First-principles data

When the gas-phase dissociation GeCl3(OiPr)⁺ → GeCl2(OiPr)⁺ + Cl is calculated with ωB97M-V//ωB97X-D3(BJ) (remark: not checked against measurements; the ion is at best metastable), the reaction energy for dissociation at 0 K is 1.85 eV.
When the single Shockley stacking fault (4,2) on (0001) in SiC in P63mc (6H polytype, Zhdanov numbers counted towards the Si face, with 10×10²⁰ free holes per cm³) is calculated with DFT (r2SCAN) (remark: not checked against measurements), the fault energy per unit area is 1.8 mJ/m².
We ran DFT (r2SCAN) on a nitrogen–tin defect pair (Nᵢ–Sn_Si) in Si (charge 0, Cs symmetry, local vibrational mode: the highest of 3) and found that its proportion of the vibrational mode's kinetic energy localised on the nitrogen of the defect is 0.79, its kinetic energy distribution (KED) fraction for one silicon atom 1.73 Å from the defect's nitrogen is 0.09, its squared amplitude of the normalised mass-weighted eigenvector on a Si atom 1.76 Å from the defect N, larger of 2 such values is 0.07, its squared amplitude of the normalised mass-weighted eigenvector on a Si atom 1.76 Å from the defect N, smaller of 2 such values is 0.05 and its angle between ⟨111⟩ and the displacement of the defect N atom is 8 deg.
We ran hybrid DFT (HSE06) on Ta on Hf's site in monoclinic HfO2 in P21/c (in its lowest form at each charge) (remark: not checked against measurements) and found that its relaxation volume ΔV_rel of the -1 charge state, Fermi energy at the valence band edge is 1.3 Å³ and its Ω_rel for q = -1 with EF at the conduction-band minimum is 1.2 Å³.